We ran DD-r2SCANH+SOC on NaVOCl<sub>4</sub> (C2, monoclinic) and found that its calculated smallest direct gap is 3.195 eV.

We ran hybrid DFT (HSE06) on BeCdGe<sub>2</sub>As<sub>4</sub> (I-4, tetragonal) and found that its calculated smallest direct gap is 1.102 eV.

When Cd<sub>3</sub>Zn<sub>3</sub>SeTe<sub>5</sub> (P3m1, trigonal) is calculated with DFT-PBEsol, the calculated smallest direct gap is 0.265 eV.

We ran DFT (r2SCAN) on CdZn<sub>4</sub>Te<sub>5</sub> (P3m1, trigonal) (under biaxial strain of +1% in the (0001) plane) and found that its calculated smallest direct gap is 1.402 eV.

We ran TM on MgHgO<sub>2</sub> (R-3m, rhombohedral) (under 8 GPa pressure) and found that its calculated smallest direct gap is 2.287 eV.

We ran MVS on MgCdS<sub>2</sub> (I-42d, tetragonal) and found that its calculated smallest direct gap is 3.249 eV.

We ran DFT (LDA) on GaAlN2 (R-3m) (+0.75% uniaxial strain along [0001]) and found that its calculated smallest direct gap is 2.333 eV.

When Sr<sub>3</sub>Ga<sub>3</sub>Ge<sub>2</sub>SbO<sub>14</sub> (P321, trigonal) (under biaxial strain of -1.5% in the (0001) plane) is calculated with SOGGA, the calculated smallest direct gap is 3.341 eV.

When YVS<sub>4</sub> (P-1, triclinic) (under 2 GPa pressure) is calculated with DD-RSH-CAM, the calculated smallest direct gap is 2.720 eV.

When MgSeO<sub>4</sub> (I-4, tetragonal) is calculated with hybrid DFT (HSE06), the calculated smallest direct gap is 6.327 eV.

Experimentally, unstrained CuAlSe2 (I-42d) has a band gap of 2.72 eV (298 K, direct). When chalcopyrite CuAlSe<sub>2</sub> (I-42d, tetragonal) (+0.75% uniaxial strain parallel to [110]) is calculated with hybrid DFT (HSE06), the calculated smallest direct gap is 2.261 eV, the strain energy is 0.305 meV per atom and the uniaxial tensile stress (negative in compression) is 0.588 GPa.

When Zn<sub>2</sub>HgAsI<sub>3</sub> (Pm, monoclinic) is calculated with r2SCAN0, the calculated smallest direct gap is 2.646 eV.

When NaAg3ZrS4 (P-43m) is calculated with ωB97X, the calculated smallest direct gap is 7.399 eV.

When Li<sub>2</sub>Sr<sub>2</sub>PSb (P-6m2, hexagonal) (using the Li<sub>2</sub>Sr<sub>2</sub>PAs cell parameters) is calculated with rMGGAC, the calculated smallest direct gap is 1.710 eV.

When MgTiF<sub>6</sub> (Fm-3m, cubic) is calculated with WC, the calculated smallest direct gap is 4.691 eV.

When AlGaTe<sub>3</sub> (Cmc2<sub>1</sub>, orthorhombic) is calculated with DD-PBE0, the calculated smallest direct gap is 1.318 eV.

We ran HISS+SOC on K2YBiS4 (P2/m) (+2.25% uniaxial strain along [100]) and found that its calculated smallest direct gap is 2.614 eV, its strain energy is 3.280 meV per atom and its uniaxial tensile stress (negative in compression) is 1.784 GPa.

We ran r2SCAN50 on RbTaSCl<sub>4</sub> (C2, monoclinic) (under biaxial strain of -2% in the (010) plane) and found that its calculated smallest direct gap is 6.390 eV.

We ran hybrid DFT (HSE06) on RbCu<sub>3</sub>O<sub>2</sub> (P-3m1, trigonal) and found that its calculated smallest direct gap is 2.859 eV.

When AgInSiTe<sub>4</sub> (I-4, tetragonal) is calculated with DD-r2SCANH, the calculated smallest direct gap is 2.026 eV.

When Li<sub>3</sub>NbS<sub>3</sub>Te (R3m, rhombohedral) is calculated with DFT (r2SCAN), the calculated smallest direct gap is 2.765 eV.

When ZnAl2O4 spinel (Fd-3m) is calculated with SCAN, the calculated smallest direct gap is 4.710 eV.

We ran DFT-PBEsol on LaPbSbO6 (P312) (at 10 GPa) and found that its calculated smallest direct gap is 2.558 eV.

When SbSeCl (C2/m, monoclinic) is calculated with evGW0@PBEsol, the calculated smallest direct gap is 2.231 eV.